Computed values

According to rev-vdW-DF2, the decomposition of MoCl5* to MoCl4* + Cl* over silicon-terminated Mo3Si(110) with preadsorbed molybdenum (17.7 atoms/nm²) (in-plane cell area 1.35 nm²) (remark: a reactant or product has no intact minimum; further bonds break past the saddle) has a d(Mo–Cl) at the transition state for the bond being cleaved of 3.06 Å, a modulus of the imaginary harmonic frequency of the transition structure on a rigid slab of 69 1/cm, a q_Bader(ads) at the TS of -1.95 e and a ZPE correction to E_a,fwd of -0.01 eV.

At the rev-vdW-DF2 level, the reaction Mo(HCl)(NH)* → Mo(NH)* + HCl* on Mo/N-terminated β-Mo2N(001) shows a d(Mo–Cl) at the transition state for the bond being cleaved of 3.16 Å, a modulus of the imaginary harmonic frequency of the transition structure on a rigid slab of 79 1/cm, a q_Bader(ads) at the TS of -0.42 e and a ZPE correction to E_a,fwd of -0.01 eV.